Task: estimate the DFT (r2SCAN) result for Hf2NiPdCu2Ga2 (P-4m2).
Answer: real relative permittivity (n² − k²) at 633 nm 1.8 and ε″(633 nm) 17

Q: What does DFT (r2SCAN) give for Mo4Rh5Zn (No. 123)?
A: The real relative permittivity (n² − k²) at 633 nm is -3.0 and the ε″(633 nm) is 41.

Task: estimate the DFT (r2SCAN) result for ZrPt5Au2 (No. 69).
Answer: real relative permittivity (n² − k²) at 633 nm -0.65 and ε″(633 nm) 35

Task: estimate the DFT (r2SCAN) result for ordered YIn0.25Al0.75 (No. 123).
Answer: real relative permittivity (n² − k²) at 633 nm -2.5 and ε″(633 nm) 30

Q: What does DFT (r2SCAN) give for CaNi4Sb12 (Im-3)?
A: The real relative permittivity (n² − k²) at 633 nm is -1.5 and the ε″(633 nm) is 25.

Q: What does DFT (r2SCAN) give for La3Rh7As4 (C2/m)?
A: The real relative permittivity (n² − k²) at 633 nm is 2.3 and the ε″(633 nm) is 21.

Q: What does r²SCAN+rVV10 give for SrCuBi (P63/mmc)?
A: The real relative permittivity (n² − k²) at 633 nm is 27 and the ε″(633 nm) is 26.

Q: What does DFT (r2SCAN) give for Ca2AgAu (No. 11)?
A: The real relative permittivity (n² − k²) at 633 nm is -6.2 and the ε″(633 nm) is 9.9.

Task: estimate the DFT (r2SCAN) result for Ba6Ag5Sn (Immm).
Answer: real relative permittivity (n² − k²) at 633 nm 0.91 and ε″(633 nm) 6.7

Q: What does DFT (r2SCAN) give for Zr3NbAl2C2 (No. 156)?
A: The real relative permittivity (n² − k²) at 633 nm is 4.2 and the ε″(633 nm) is 16.

Task: estimate the DFT (r2SCAN) result for CaMg3Pt (No. 11).
Answer: real relative permittivity (n² − k²) at 633 nm -13 and ε″(633 nm) 9.8

Task: estimate the DFT (r2SCAN) result for ScFeC2 (P4/nmm).
Answer: real relative permittivity (n² − k²) at 633 nm 2.8 and ε″(633 nm) 19

Task: estimate the DFT (r2SCAN) result for UNi2B2C (No. 139).
Answer: real relative permittivity (n² − k²) at 633 nm -1.8 and ε″(633 nm) 19

Q: What does DFT (r2SCAN) give for ScTaMn4 (No. 160)?
A: The real relative permittivity (n² − k²) at 633 nm is 2.1 and the ε″(633 nm) is 27.

Task: estimate the DFT (r2SCAN) result for Ta2NbMo (Fm-3m).
Answer: real relative permittivity (n² − k²) at 633 nm -2.3 and ε″(633 nm) 16

Q: What does r²SCAN+rVV10 give for La4GeTeSe2 (No. 10)?
A: The real relative permittivity (n² − k²) at 633 nm is 3.4 and the ε″(633 nm) is 6.3.

Task: estimate the DFT (r2SCAN) result for Ba3Ag2Zn9 (No. 71).
Answer: real relative permittivity (n² − k²) at 633 nm -4.9 and ε″(633 nm) 14

Task: estimate the DFT (r2SCAN) result for ordered TiGa0.5Al1.5 (No. 65).
Answer: real relative permittivity (n² − k²) at 633 nm 2.1 and ε″(633 nm) 23

Task: estimate the DFT (r2SCAN) result for Sc2TiAl9 (P4/mmm).
Answer: real relative permittivity (n² − k²) at 633 nm 8.2 and ε″(633 nm) 28

Task: estimate the DFT (r2SCAN) result for Sr2Au6Ge3 (No. 189).
Answer: real relative permittivity (n² − k²) at 633 nm -5.1 and ε″(633 nm) 16

Task: estimate the DFT (r2SCAN) result for Pt6GaSn (I-42m).
Answer: real relative permittivity (n² − k²) at 633 nm 14 and ε″(633 nm) 45

Task: estimate the DFT (r2SCAN) result for Y2RuAu (No. 123).
Answer: real relative permittivity (n² − k²) at 633 nm -1.4 and ε″(633 nm) 14

Q: What does DFT (r2SCAN) give for YB2C (No. 55)?
A: The real relative permittivity (n² − k²) at 633 nm is 0.15 and the ε″(633 nm) is 8.5.

Q: What does DFT (r2SCAN) give for Ba2Pt (No. 225)?
A: The real relative permittivity (n² − k²) at 633 nm is -4.3 and the ε″(633 nm) is 3.8.